First-principles data

Ti10TaW2MoN14 [P1] | r2SCAN meta-GGA | formation energy -1.5 eV per atom
YScMnNiIr [P2/c] | r2SCAN meta-GGA | formation energy -0.6 eV per atom
In2RuO6 [Pbcn] | r2SCAN meta-GGA | largest site-resolved magnetic moment 0.99 Bohr magnetons | magnetization 0.00 T | unsigned degree of spin polarisation at EF 0.00 % | energetic preference for ferromagnetism over the lowest-lying alternative ordering -18 meV per magnetic atom
W2CrCu3 [P6_3/mmc] | r2SCAN meta-GGA | magnetization M 0.0 μ_B/atom
SrCuZnF7 [P21/m] | r2SCAN meta-GGA | magnetization M 0.0 μ_B/atom
ordered Ge0.5Si0.5Se2 [P-1] | r2SCAN+rVV10 | magnetization M 0.0 μ_B/atom
Ba3RuO6 [P2_1/c] | r2SCAN meta-GGA | average volume per atom 17 Å³ per atom
Sr2LaGaS5 [Pnma] | r2SCAN meta-GGA | crystal density 4.06 g cm⁻³ | energy above the lowest-energy combination of other phases 56 meV/atom | cohesive energy of the solid 4.80 eV per atom
Li2GeS3 [Cmc2_1] | r2SCAN meta-GGA | average volume per atom 20 Å³ per atom
CoGaSn2Sb3 [P-1] | r2SCAN+rVV10 | average volume per atom 27 Å³ per atom
YVGe [I4/mmm] | r2SCAN meta-GGA | largest site-resolved magnetic moment 2.08 Bohr magnetons | magnetization 0.00 T | unsigned degree of spin polarisation at EF 0.00 % | energetic preference for ferromagnetism over the lowest-lying alternative ordering -175 meV per magnetic atom
Hf6O12(O2) [P-1] | r2SCAN+rVV10 | magnetization M 0.0 μ_B/atom
Ti2NbAl2 [Pmn2_1] | GGA-PBEsol | crystal density 4.99 g cm⁻³ | electronic density of states at the Fermi level N(EF) 0.60 per eV per atom
InAl2BS6 [P3_1] | r2SCAN meta-GGA | shear modulus μ 27 GPa | Young's modulus 67 GPa
AuSnF3 [P-1] | r2SCAN+rVV10 | crystal density 8.25 g cm⁻³ | energy above the lowest-energy combination of other phases 45 meV/atom | cohesive energy of the solid 4.06 eV per atom | electronic density of states at the Fermi level N(EF) 0.06 per eV per atom
Sc3InO6 [Ia-3] | r2SCAN meta-GGA | magnetization M 0.0 μ_B/atom